{"formula": "a free-standing (110) film of 6 cation layers cut from tetragonal (P42/nmc) Hf0.5Zr0.5O2", "case": "indexed on a 3.6 × 3.6 × 5.2 Å cell, Hf and Zr in alternate planes, with 1 H2O taken up on each face per 26 Å² cell", "xc": "r2SCAN on r2SCAN+rVV10 geometries", "remark": "the same calculation in r2SCAN+rVV10 missed its lab check; it may have no barrier to the lower form; only metastable", "surface energy σ (mean of both faces, relative to the crystal and free H2O at 0 K) [J m-2]": 0.75, "ΔE_ads per H2O vs. the bare slab (exothermic if negative) [eV]": -1.908}
{"formula": "freestanding (011)-oriented antipolar Pbca HfO2 thin film with a thickness of 7 cation layers", "case": "pristine surface, indexed using lattice parameters 10.0, 5.2 and 5.0 Å", "xc": "LDA on r2SCAN+rVV10 geometries", "remark": "not checked against measurements", "surface energy σ (mean of both faces) [J m-2]": 2.06, "E − E(bulk monoclinic P21/c) [meV per cation]": 694.0, "energy of the uncleaved crystal above the bulk monoclinic phase (space group P21/c) [meV per cation]": 28.9, "magnitude of the vacuum potential step across the slab [eV]": 0.00}
{"formula": "freestanding (011)-oriented ZrO2 thin film 4 cation layers thick, cut from the ferroelectric orthorhombic Pca2_1 phase", "case": "polar c axis, F⁻ adsorption on the positive face and F-for-O substitution on the negative face, 1 of each per 38 Å² surface cell", "xc": "r2SCAN+rVV10", "remark": "not checked against measurements", "surface energy σ (mean of both faces, relative to the crystal and free HF and H2O at 0 K) [J m-2]": 1.03, "energy with respect to the bulk monoclinic (P21/c) phase and isolated HF and H2O molecules at 0 K [meV per cation]": 641.5, "energy of the uncleaved crystal above the bulk monoclinic phase (space group P21/c) [meV per cation]": 34.8, "vacuum level of the positively polarized surface relative to the negatively polarized surface [eV]": 1.80}
{"formula": "orthorhombic Rh2Si(101)", "sg": "Pnma, orthorhombic", "case": "outer planes as cut: Rh/Rh/Si/Rh at depths of 0.0/0.8/1.2/1.4 Å, axes: 5.5 × 3.9 × 7.4 Å", "xc": "r2SCAN+rVV10//rev-vdW-DF2", "remark": "not checked against measurements", "surface energy σ (at mid-range chemical potentials) [J m-2]": 2.85}
{"formula": "freestanding (100)-oriented brookite (Pbca) TiO2 film 6 cation layers thick", "case": "pristine surface, indexed using lattice parameters 9.2, 5.4 and 5.1 Å", "xc": "PBEsol on r2SCAN+rVV10 geometries", "remark": "not checked against measurements", "surface energy σ (mean of both faces) [J m-2]": 1.01, "magnitude of the vacuum potential step across the slab [eV]": 0.00}
{"formula": "a free-standing (100) film of 8 cation layers cut from rock salt (Fm-3m) MgO", "case": "at -2% biaxial strain, bare", "xc": "LDA on r2SCAN+rVV10 geometries", "remark": "not checked against measurements", "surface energy σ (mean of both faces, relative to the equally strained crystal) [J m-2]": 1.10, "energy relative to the bulk rock salt (Fm-3m) phase without strain [meV per cation]": 151.7, "energy of the equally strained crystal that it was cut from relative to the bulk rock salt (Fm-3m) phase without strain [meV per cation]": 7.2, "magnitude of the vacuum potential step across the slab [eV]": 0.00}
{"formula": "a free-standing (010) film of 12 cation layers cut from θ (C2/m) Al2O3", "case": "indexed on a 11.8 × 2.9 × 5.6 Å cell, bare", "xc": "r2SCAN+rVV10", "remark": "not checked against measurements", "surface energy σ (mean of both faces) [J m-2]": 2.29, "energy relative to the bulk α (corundum, R-3c) phase [meV per cation]": 458.2, "energy of the crystal that it was cut from relative to the bulk α (corundum, R-3c) phase [meV per cation]": 76.9, "magnitude of the vacuum potential step across the slab [eV]": 0.14}